When a substrate-free ultrathin film of anatase-type TiO₂ (parent space group I41/amd, (001) orientation, 6 cation layers) (cell: 2×2, cell area: 57 Å², NH₃ uptake: 3 per face per cell) is calculated with r2SCAN+rVV10 (remark: not checked against measurements), the surface stress σ_s parallel to the 7.55 Å side of the cell (+ tensile, − compressive) is 0.44 N/m and the magnitude of the surface stress f_xy (x along the 7.55 Å cell edge) is 0.12 N/m.

We ran rev-vdW-DF2 on an ordered monolayer of the thiol C6H6S (R-SH → RS* + ½ H2, R = phenyl) on bare Cu(110) (remark: this kind of calculation missed its lab check; without the metal adatoms that real thiolates bind; at one density or more, a ring has leant over, and binds through its carbons) and found that its surface coverage that minimizes the energy per molecule (out of 3.19, 3.72 and 4.46) is 3.19 molecules/nm².

When vacancy-mediated Cd diffusion in Ta₂AlC [P6₃/mmc] (substituting for Al, as a complex with a vacant Al site) is calculated with PBEsol on r2SCAN geometries (remark: not checked against measurements), the vacancy–solute binding energy, positive for attraction is -0.03 eV.

We ran r2SCAN ΔSCF on r2SCAN+rVV10 geometries on a C atom (bonded to H and 2 C; one of 3 alike) of intact adsorbed pyridine on amorphous Si3N4 with 4.3 NH2 and 4.3 NH per nm² (coverage 0.86 per nm²) (remark: not checked against measurements; one small patch, and a learned potential made the glass; the surface is metastable, as it has a lower form) and found that its initial-state part of the C 1s shift (relative to C bonded to H and 2 C in gaseous pyridine, a mean over 3 such atoms) is 0.33 eV.

We ran DD-r2SCAN on the point defect As_O in monoclinic zirconia [P2₁/c] (on O bonded to 3 Zr at 2.09 Å on average, magnetization 1 μB per cell at charge +2 and 0 μB per cell at charge +1) (remark: it has rearranged away from the named sites; one charge is never the lowest (negative U); such values missed their lab check) and found that its luminescence band width at 0 K for capture of an electron by the defect with charge +2 is 0.41 eV.

We ran GGA-PBEsol on the band of the Si-O stretch of OH bonded to Si (mixed with the bend of OH bonded to Si; motion of the slab's own bonds; one mode per cell) at the reacting site after the step O-H* + Hf(NMe2)4 → O-Hf(NMe2)3* + HNMe2 on Si₀.₅Ge₀.₅(100) decorated with OH on each dimer's Si atom and H on its Ge atom, zigzag along the row (computational cell 1.2 nm² in area) (remark: one random arrangement of the alloy; the product may have lower forms) and found that its average bond length for the stretching mode is 1.670 angstrom.

We ran DD-PBE0 on HSE06 geometries on the Sc_Hf-Y_Hf associate in monoclinic hafnium oxide (charge -1, spin 1/2, about C1 symmetry, nucleus: O with 2 Hf at 2.02 to 2.04 Å and 1 Y at 2.29 Å, 2.7 Å from the atom with the most spin) (remark: this charge is never the stable one) and found that its ¹⁷O Fermi contact term is -8.83 MHz, its electron–nuclear dipolar coupling constant T for ¹⁷O (A∥ = A_iso + 2T) is -10.7 MHz, its ¹⁷O nuclear quadrupole coupling e²Qq/h is 1.82 MHz and its Voronoi spin population of the atom is 0.063 electrons.

When one Se atom on free-standing graphene with a single C vacancy whose 3 rim atoms are replaced by N is calculated with HSE06-D3(BJ) on r2SCAN+rVV10 geometries (remark: r2SCAN+rVV10 missed the one such barrier measured; bonds of the sheet break open; the atom probably desorbs more easily than it passes; partly strain, at r2SCAN+rVV10's lattice constant), the barrier to cross the sheet from the site where it first adsorbs is 3.75 eV.

When the reaction CH2C(O)CHC(CH2)O* → CH2C(O)CHC(CH)O* + H* on Rh(100) is calculated with optB88-vdW//rev-vdW-DF2 (remark: the same calculation in rev-vdW-DF2 missed its lab check), the forward barrier E_a,fwd, referenced to the adsorbed reactant is 0.86 eV.

We ran LAK on r2SCAN geometries on a Zn atom (with a share of the trapped electrons; neighbours O at 1.93, 2.02 and 2.17 Å; nearest metal Zn at 2.43 Å; 1.61 Å from the defect) at an O vacancy with one H 2.6 Å away (charge -1; as H on metal; the missing O was bonded to 4 Zn; the metals nearest to the vacant site are Zn at 1.5 Å, Zn at 1.6 Å, Zn at 1.8 Å, Zn at 2.1 Å and Zn at 3.5 Å) in amorphous gallium-zinc oxide (1:2 Ga:Zn) (remark: such values missed their lab check; a learned potential made the glass; metals trap two of the electrons, and in HSE06 such forms are almost never as stable as charge +1) and found that its ⁶⁷Zn C_Q is 28.7 MHz and its electric-field-gradient (EFG) asymmetry η is 0.54.

We ran r2SCAN molecular dynamics on the recoil ejection of Al(OH) from the surface of reconstructed amorphous Al₂O₃ with OH (17.14 eV recoil of Al(OH) as a whole along the outward surface normal, 3 Al-O bonds to the surface, Al 1.63 Å below the highest atom, 1.11 nm² cell, 0 K, single trajectory, departing fragment = kicked atoms plus any ligands still attached, minus any atoms that broke away) (remark: a learned potential made the glass) and found that its upward displacement of the departing fragment at t = 6.26 fs is 0.53 angstrom, its upward displacement of the departing fragment at t = 12.77 fs is 1.04 angstrom, its upward displacement of the departing fragment at t = 19.71 fs is 1.51 angstrom, its upward displacement of the departing fragment at t = 28.73 fs is 2.02 angstrom, its upward displacement of the departing fragment at t = 40.56 fs is 2.51 angstrom and its upward displacement of the departing fragment at t = 58.51 fs is 3.00 angstrom.

We ran RPBE on rescaled r2SCAN geometries on a free-standing 0.8 nm diameter [110] nanowire of Pt₂Si (diplatinum silicide) [I4/mmm] (18-atom Pt₁₂Si₆ repeat unit) (remark: this method missed its lab check on elements' work functions) and found that its WF is 4.84 eV.

We ran r2SCAN+rVV10//rev-vdW-DF2 on MoO₂Cl₂ on Si-terminated tetragonal MoSi₂(112) with 5.6 preadsorbed I atoms per nm² (slab area 1.24 × 10⁻¹⁴ cm² per cell) (remark: the same calculation in rev-vdW-DF2 missed its lab check on clean surfaces; the surface itself rearranges; the layer rearranges into a higher form than its reference, and a lower one may exist; the search may have missed a lower arrangement of the layer) and found that its E_ad (negative = bound) is -2.14 eV.

We ran LC-ωPBE-D3(BJ)/SMD//B3LYP-D4 on the aqueous cleavage of the Si-Cl bond of Si(SiH3)3-Cl (a cluster model of silicon after a halogen's etch) by acid hydrolysis with H3O⁺ (no further explicit waters, etchant at 1 mol/L, direct path with no adduct) (remark: this method missed its lab check; with so few waters the separated reactants lie too high, so the etchant seems too reactive) and found that its ΔG(separated reactants → reactant complex) at 25 °C is 26.1 kJ/mol, its ΔG‡ relative to separated reactants (Si-O forming, Si-Cl breaking, H transfer, 25 °C) is 196.4 kJ/mol and its G(product complex) − G(separated reactants) at 25 °C is 62.7 kJ/mol.

We ran transition-state theory with Eckart tunneling on ωB97M-V//ωB97X-D3(BJ) on the gas-phase ligand exchange Ti(N(CH3)2)2Cl2 + Si2H6 → TiH(N(CH3)2)2Cl + SiH3SiH2Cl (remark: not checked against measurements) and found that its log10(k_∞/cm³ molecule⁻¹ s⁻¹) at 100 °C is -32.1, its log10(k_∞/cm³ molecule⁻¹ s⁻¹) at 200 °C is -28.6, its log10(k_∞/cm³ molecule⁻¹ s⁻¹) at 300 °C is -26.2 and its log10(k_∞/cm³ molecule⁻¹ s⁻¹) at 400 °C is -24.6.

We ran PBEsol ΔSCF on r2SCAN+rVV10 geometries on a Ni atom (in H3N2Ni; bonded to 2 N, and to 2 O of the surface) of the adsorbed product of the step O-Ni(acac)* + N2H4 → O-Ni(NHNH2)* + Hacac (earlier: Ni(acac)2 binds at O-H and loses acac as Hacac) on α-cristobalite SiO2(101) with 4.9 single silanols per nm² (coverage 0.61 per nm²) (remark: its lab check passed, but had no case like this; its calibration, in a metal, may not carry over; the product may have lower forms; less sure, as electrons probably drifted into a level that the hole pulls down; functionals disagree widely; less sure for a transition metal in a compound) and found that its BE(Ni 2p3/2) relative to E_vac of the surface prior to adsorption (single-line experimental calibration) is 859.83 eV.

When a Si atom (bonded to 3 Si at 2.38 to 2.41 Å; 0.0 Å from the defect's centre; 0.5 Å into the Si0.75Ge0.25 from the interface) at a Si dangling bond (backed by three Si) (charge -1; 0.5 Å into the Si0.75Ge0.25 from the interface) in a stack of SiO₂/Si₀.₇₅Ge₀.₂₅(001) stack with the Si₀.₇₅Ge₀.₂₅ coherently strained to silicon is calculated with HSE (remark: one small model of the interface; the alloy is an ordered stand-in), the IAO atomic charge of silicon in the electronic ground state is -0.29 e.

When the metathesis reaction YCl₃ + SiH₂Cl₂ → YHCl₂ + SiHCl₃ in the gas phase is calculated with ωB97M-V//ωB97X-D3(BJ) (remark: not checked against measurements), the H(TS) − ΣH(isolated starting reactants) at 298 K for step 1 of 2 on the singlet path is 36.8 kJ/mol.

We ran r²SCAN on an In atom (bonded to 6 O; 3.37 Å from the defect) at interstitial H (charge +1; as a hydroxyl; nearest metals Ga at 2.5 Å, In at 2.7 Å, Ga at 2.9 Å, In at 3.1 Å and Zn at 3.1 Å) in amorphous InGaZnO₄ quenched at 3 K/ps (remark: such values missed their lab check, which had only other elements; a learned potential made the glass) and found that its indium-115 quadrupolar coupling C_Q is -227 MHz and its electric-field-gradient (EFG) asymmetry η is 0.89.

When MoCl₅* + H* → MoCl₄* + HCl* over Mo(321) at an H precoverage of 10.8 per nm² (slab area 1.11 × 10⁻¹⁴ cm² per cell) is calculated with RPBE//rev-vdW-DF2 (remark: it may split as it lands; the barrier may be far too high, as the path may not begin at the reactant's lowest pose; the layer rearranges into a higher form than its reference, and a lower one may exist; the path's real top is probably higher; only an estimate, as no saddle converged), the energy barrier measured from the isolated adsorbed reactants is 1.78 eV.

We ran r2SCAN+rVV10 on polar orthorhombic (Pca21) ZrO₂ with N on 1.56% of the anion sites and Cl on 1.56% of the anion sites (supercell of Zr₃₂O₆₂NCl, σ_ij = 0 for all components) and found that its volume per cation is 34.24 Å3 and its mean polar off-site displacement of the anion sublattice from fluorite is 0.295 angstrom.

When the C_O-Sr_Hf associate in ordered Hf₀.₅Zr₀.₅O₂ [Pc] (polar orthorhombic phase, Hf and Zr in alternate (001) planes, charge -1, spin 1/2, on the O site with 2 Hf and 1 Zr at a mean 2.11 Å, about C1 symmetry, nucleus: O with 1 C at 1.45 Å, 2 Zr at 2.27 to 2.28 Å and 2 Hf at 2.28 to 2.60 Å, 1.45 Å from the atom with the most spin) is calculated with HSE, the p-orbital spin population in the atom's PAW sphere is 0.055 electrons.

When an O atom (bonded to 2 In and 2 Ga; 2.98 Å from the defect) at an O vacancy holding two H (charge +2; as one H on metal and a hydroxyl; the missing O was bonded to 1 In and 2 Ga; nearest metals Ga at 1.8 Å, Ga at 1.9 Å, In at 2.3 Å, Ga at 3.1 Å and Ga at 3.3 Å) in amorphous indium-gallium oxide (1:5 In:Ga) is calculated with r²SCAN (remark: not checked against measurements; a learned potential made the glass; without the cell's charged background, about 0.2 eV higher per unit of positive charge; with the core hole its sign may differ), the initial-state O 1s core-level binding energy shift relative to the O average in the defect-free film is 0.57 eV and the initial-state chemical shift of the O 1s XPS binding energy from the same atom's defect-free value is -0.07 eV.

When tetragonal ZrO₂:Sc,W (P42/nmc, 12.5% Sc and 6.25% W relative to all cations) (fully relaxed, single Zr₂₆Sc₄W₂O₆₄ SQS) is calculated with DFT-LDA (remark: not checked against measurements), the theoretical VBM–CBM gap (counting any defect levels) is 2.93 eV.